Simulation summary

r2SCAN+rVV10 predicts that the band of the antisymmetric N-H stretch of NH2 bonded to Si (2 modes per cell) at the reacting site after the step N-MoF5* + NH3 → N-MoF4(NH2)* + HF (earlier: MoF6 binds at N-H and loses F as HF; one surface proton had also moved) on (0001)-oriented β-Si$_{3}$N$_{4}$ with 6.0 NH$_{2}$ and 6.0 NH surface species per nm² (1.5 nm² cell) (remark: not checked against measurements; the product may have lower forms) has an infrared intensity (per cell, field normal to the surface) of 8.8 km/mol.
CCSD(T)//ωB97X-D3(BJ) gives dissociative electron attachment to gas-phase ZnF(OH) yielding Zn(OH)⁻ + F (remark: not checked against measurements) a thermochemical threshold energy at 0 K of 3.80 eV.